Cd2Bi2O7 (C2/m)
functional: PBEsol
589 nm reflectivity: 21.57 %
refractive index n (λ = 589 nm): 2.092
absorption index k at 589 nm: 1.053
refractive index n (λ = 193 nm): 1.877
absorption index k at 193 nm: 0.853

InNi$_2$Ti$_2$ (P4/mbm, No. 127)
functional: LDA
589 nm reflectivity: 58.52 %
refractive index n (λ = 589 nm): 3.514
absorption index k at 589 nm: 3.676
refractive index n (λ = 193 nm): 1.364
absorption index k at 193 nm: 2.232

Ti$_2$WO$_6$ (P$\bar{3}$1m, No. 162)
functional: r2SCAN
589 nm reflectivity: 5.461 %
refractive index n (λ = 589 nm): 1.190
absorption index k at 589 nm: 0.489
refractive index n (λ = 193 nm): 1.648
absorption index k at 193 nm: 1.129

ZnSnPb$_2$Se$_4$ (P4/mmm, No. 123), at the lattice parameters of Pb$_2$SnZnS$_4$
functional: PBEsol
589 nm reflectivity: 57.81 %
refractive index n (λ = 589 nm): 4.572
absorption index k at 589 nm: 3.508
refractive index n (λ = 193 nm): 1.137
absorption index k at 193 nm: 1.963

Ga$_5$FeTa (P4/mmm, No. 123), ε$_{biax}$ = -2.25% in the (001) plane
functional: r2SCAN
589 nm reflectivity: 49.06 %
refractive index n (λ = 589 nm): 3.291
absorption index k at 589 nm: 2.726
refractive index n (λ = 193 nm): 1.659
absorption index k at 193 nm: 3.172

CoCuRu (Pmm2, No. 25)
functional: r2SCAN
589 nm reflectivity: 66.23 %
refractive index n (λ = 589 nm): 3.837
absorption index k at 589 nm: 4.695
refractive index n (λ = 193 nm): 1.166
absorption index k at 193 nm: 2.079

ordered Hg$_{0.5}$Cd$_{0.5}$S$_{0.75}$Te$_{0.25}$ (P4mm, No. 99)
functional: TPSS
589 nm reflectivity: 31.17 %
refractive index n (λ = 589 nm): 3.097
absorption index k at 589 nm: 1.101
refractive index n (λ = 193 nm): 1.591
absorption index k at 193 nm: 1.610

Zr$_2$S$_3$ (C2/m, No. 12)
functional: TM
589 nm reflectivity: 27.40 %
refractive index n (λ = 589 nm): 1.698
absorption index k at 589 nm: 1.441
refractive index n (λ = 193 nm): 2.190
absorption index k at 193 nm: 1.948

Al$_2$ZnGeO$_6$ (P$\bar{3}$m1, No. 164)
functional: SOGGA
589 nm reflectivity: 9.624 %
refractive index n (λ = 589 nm): 1.899
absorption index k at 589 nm: 0.033
refractive index n (λ = 193 nm): 2.113
absorption index k at 193 nm: 0.423

Mg4Pt2GaPb (P-6m2), using the Mg4Pt2GaGe cell parameters
functional: LAK
589 nm reflectivity: 47.87 %
refractive index n (λ = 589 nm): 3.471
absorption index k at 589 nm: 2.577
refractive index n (λ = 193 nm): 1.286
absorption index k at 193 nm: 1.744

ordered Na$_{0.5}$Li$_{0.5}$RuSe$_3$ (C2, No. 5)
functional: r2SCAN
589 nm reflectivity: 35.51 %
refractive index n (λ = 589 nm): 3.116
absorption index k at 589 nm: 1.545
refractive index n (λ = 193 nm): 1.739
absorption index k at 193 nm: 1.300

PtHfCa$_4$O$_8$ (P2/m, No. 10), ε$_{biax}$ = -4.5% in the (010) plane
functional: v2-sregTM
589 nm reflectivity: 16.78 %
refractive index n (λ = 589 nm): 2.388
absorption index k at 589 nm: 0.016
refractive index n (λ = 193 nm): 2.303
absorption index k at 193 nm: 0.994

NiCaO$_2$ (P4/mmm, No. 123)
functional: r2SCAN
remark: doubtful: two programs disagree under PBEsol
589 nm reflectivity: 17.62 %
refractive index n (λ = 589 nm): 1.901
absorption index k at 589 nm: 0.903

VCu$_2$SeS$_3$ (Cm, No. 8)
functional: rev-vdW-DF2
589 nm reflectivity: 29.83 %
refractive index n (λ = 589 nm): 2.846
absorption index k at 589 nm: 1.197
refractive index n (λ = 193 nm): 1.919
absorption index k at 193 nm: 1.154

MnP-type molybdenum monoarsenide
functional: r2SCAN+rVV10
589 nm reflectivity: 46.45 %
refractive index n (λ = 589 nm): 3.261
absorption index k at 589 nm: 2.490
refractive index n (λ = 193 nm): 2.105
absorption index k at 193 nm: 2.717

BaAg2As2 (I4/mmm), +0.8% uniaxial strain along [001]
functional: PBEsol
589 nm reflectivity: 38.59 %
refractive index n (λ = 589 nm): 2.703
absorption index k at 589 nm: 1.974
refractive index n (λ = 193 nm): 1.378
absorption index k at 193 nm: 1.845

Mo$_4$W$_5$Ta (P4/mmm, No. 123)
functional: PBEsol
589 nm reflectivity: 57.97 %
refractive index n (λ = 193 nm): 1.079

Sn$_5$GaMg$_4$ (P4/mmm, No. 123), uniaxial strain ε = +2% along [110]
functional: PBEsol
589 nm reflectivity: 75.94 %
refractive index n (λ = 589 nm): 2.513
absorption index k at 589 nm: 5.425
refractive index n (λ = 193 nm): 0.211
absorption index k at 193 nm: 1.960

TaAs$_2$ (tantalum diarsenide) (C2/m, No. 12), +2.25% [010]/[001] shear strain
functional: PBEsol
589 nm reflectivity: 49.03 %
refractive index n (λ = 589 nm): 4.835
absorption index k at 589 nm: 1.975
refractive index n (λ = 193 nm): 1.718
absorption index k at 193 nm: 2.720

Cd5HgO6 (C2/m), -0.8% biaxial strain in the (001) plane
functional: r2SCAN
589 nm reflectivity: 21.64 %
refractive index n (λ = 589 nm): 2.647
absorption index k at 589 nm: 0.460
refractive index n (λ = 193 nm): 1.944
absorption index k at 193 nm: 1.031

Mg$_2$Au$_4$Y (I4/mmm, No. 139)
functional: PBEsol
589 nm reflectivity: 58.29 %
refractive index n (λ = 589 nm): 2.796
absorption index k at 589 nm: 3.522
refractive index n (λ = 193 nm): 0.994
absorption index k at 193 nm: 1.802

MnW$_2$Ti (P4/nmm, No. 129), ε$_{biax}$ = +2.4% in the (001) plane
functional: PBEsol
589 nm reflectivity: 60.43 %
refractive index n (λ = 589 nm): 4.194
refractive index n (λ = 193 nm): 0.989
absorption index k at 193 nm: 2.980

Nb (Im-3m), +1.6% biaxial strain in the (110) plane
functional: rev-vdW-DF2
589 nm reflectivity: 57.01 %
refractive index n (λ = 589 nm): 3.268
absorption index k at 589 nm: 3.491
refractive index n (λ = 193 nm): 0.689
absorption index k at 193 nm: 2.726
expt.: unstrained Nb (Im-3m): refractive index = 3.03 (at 632.8 nm)

Cu$_3$RhHf$_2$ (P4mm, No. 99)
functional: PBEsol
589 nm reflectivity: 45.30 %
refractive index n (λ = 589 nm): 3.624
absorption index k at 589 nm: 2.263
refractive index n (λ = 193 nm): 1.371
absorption index k at 193 nm: 2.334